First-principles data

DFT-r2SCAN gives CaLa4Ti4O15 (0001) [P-3c1] an ionization potential of 5.5 eV.